* ZrTa4Mn5 (P4/mmm): DFT (r2SCAN) plasma frequency 4.15 eV, rms Fermi velocity 5.25 ×10⁵ m/s, resistivity times mean free path 16.5 ×10⁻¹⁶ Ω m², lowest plasma frequency 3.44 eV, highest plasma frequency 4.47 eV, resistivity times mean free path along best axis 14.7 ×10⁻¹⁶ Ω m²
* tetragonal Ca2AgAu7 (P-4m2, no. 115): DFT (r2SCAN) plasma frequency 4.78 eV, rms Fermi velocity 6.90 ×10⁵ m/s, resistivity times mean free path 17.0 ×10⁻¹⁶ Ω m², lowest plasma frequency 4.15 eV, highest plasma frequency 5.84 eV, resistivity times mean free path along best axis 10.6 ×10⁻¹⁶ Ω m²
* orthorhombic Mg8AuAl2 (Immm, no. 71): DFT (r2SCAN) colour CIELAB (L*) 91, colour CIELAB (a*) 0.00, colour CIELAB (b*) -2, colour CIELAB (C*) 2
* Fe2Ni3Pt3 (Pmmm): DFT (r2SCAN) magnetisation 1.17 T, spin polarisation at Fermi level -59 %
* monoclinic Na2CaNpO4 (P2/m, no. 10): DFT (r2SCAN) magnetisation 0.31 T
* rhombohedral Sn5Te6 (R-3m, no. 166): hybrid DFT (HSE06) theoretical band gap 0.0 eV
* monoclinic C12H10Br2N2 (P2_1/c, no. 14): r2SCAN+rVV10 volume 11 Å³ per atom
* monoclinic Ti8CO3 (C2/m, no. 12): DFT (r2SCAN) bulk modulus 189 GPa
* tetragonal Sc2NiPtC (P4/mmm, no. 123): DFT (r2SCAN) permittivity at 633 nm (ε1) 0.88, permittivity at 633 nm (ε2) 15
* Sc2VC2 (C2/c): DFT (r2SCAN) volume 14 Å³ per atom
* Sr2ZnSn3 (P63/mmc): DFT (r2SCAN) bulk modulus 41 GPa
* hexagonal ScO (P6_3/m, no. 176): DFT (r2SCAN) resistivity times mean free path along worst axis 267 ×10⁻¹⁶ Ω m²
* orthorhombic Ta5VRu6 (Immm, no. 71): DFT (r2SCAN) plasma frequency 3.22 eV, rms Fermi velocity 3.23 ×10⁵ m/s, resistivity times mean free path 17.4 ×10⁻¹⁶ Ω m², lowest plasma frequency 2.91 eV, highest plasma frequency 3.50 eV, resistivity times mean free path along best axis 12.3 ×10⁻¹⁶ Ω m²
* tetragonal ZrNbMn2 (P4/mmm, no. 123): DFT (r2SCAN) absorption of a small sphere in water (400 to 700 nm) 15 μm²/μm³, absorption of a small sphere in water (700 to 1350 nm) 5.9 μm²/μm³
* rhombohedral BaSrNiZn (R3m, no. 160): r2SCAN+rVV10 absorption of a small sphere in water (400 to 700 nm) 32 μm²/μm³, absorption of a small sphere in water (700 to 1350 nm) 7.7 μm²/μm³
* hexagonal Ca5As3H (P6_3/mcm, no. 193): r2SCAN + spin-orbit coupling r2SCAN gap with the coupling 0.83 eV
* KSrVSe4 (P21/m): hybrid DFT (HSE06) theoretical least direct gap 1.85 eV, theoretical band gap with spin-orbit coupling 1.80 eV
* tetragonal MnTiTaO6 (P4_2nm, no. 102): r2SCAN+U density 6.41 g/cm³
* orthorhombic CaAg4P2 (Cmmm, no. 65): DFT (r2SCAN) nearest neighbours (P–P) 2.22 Å, nearest neighbours (Ag–P) 2.62 Å, nearest neighbours (Ca–P) 3.12 Å
* V12PtGa3 (Pmmm): DFT (r2SCAN) mean Bader basin volume (V) 12.0 Å³, mean Bader basin volume (Pt) 22.3 Å³, mean Bader basin volume (Ga) 17.4 Å³
* orthorhombic TlTaSe3 (Pnma, no. 62): r2SCAN+rVV10 shifted to the HSE06 gap theoretical onset above band gap 0.19 eV, onset of direct absorption at 10 per μm 1.05 eV, direct absorption at 589 nm 8.6 per μm, efficiency of an ideal solar cell 0.5 μm thick by direct absorption 18.1 %
* monoclinic Sr2Mn2SnO8 (C2/m, no. 12): r2SCAN+U shifted to the HSE06 gap refractive index at 589 nm (at 4° from a) 2.04, refractive index at 589 nm (nearly perpendicular to the ab plane) 2.17, refractive index at 589 nm (along b) 2.22
* monoclinic RbNaAuAs (P2_1/m, no. 11): r2SCAN+rVV10 mean Bader basin volume (Rb) 27.0 Å³, mean Bader basin volume (Na) 11.3 Å³, mean Bader basin volume (Au) 29.7 Å³, mean Bader basin volume (As) 40.4 Å³
* monoclinic Ca2InRuO6 (C2/m, no. 12): DFT (r2SCAN) bulk modulus 165 GPa
* VCoAs (P-62m): DFT (r2SCAN) plasma frequency 1.32 eV, rms Fermi velocity 1.24 ×10⁵ m/s, resistivity times mean free path 43.3 ×10⁻¹⁶ Ω m², lowest plasma frequency 0.75 eV, highest plasma frequency 2.03 eV, resistivity times mean free path along best axis 19.8 ×10⁻¹⁶ Ω m²
* hexagonal La6RuSn2 (P-62m, no. 189): DFT (r2SCAN) magnetisation 0.049 T, spin polarisation at Fermi level 25 %
* triclinic C23H18Ag2N12 (P1, no. 1): r2SCAN+rVV10 distance to the next valence band 0.00 eV
* triclinic C26H30N8O6S2 (P-1, no. 2): r2SCAN+rVV10 distance to the next valence band 0.01 eV
* Ag2Au4In3 (C2/m): DFT (r2SCAN) unscreened plasma energy of free electrons 6.45 eV, least unscreened plasma energy over polarisations 6.04 eV, lowest plasmon 9.78 eV, plasmonic quality −ε1/ε2 at 633 nm 0.91, sunlight absorbed by an opaque piece 23 %, daylight through a 10 nm film 20 %
* monoclinic AgPdSe4 (P2/m, no. 10): DFT (r2SCAN) width of hyperbolic range 0.00 eV, mean interband ε2 from 800 to 2500 nm 23
* gamma-LiV2O5: r2SCAN+U bulk modulus 74 GPa
* triclinic Na2Sn3F8 (P1, no. 1), Sn-119 Moessbauer spectrometry: DFT (r2SCAN) mean isomer shift against CaSnO3 or SnO2 3.31 mm/s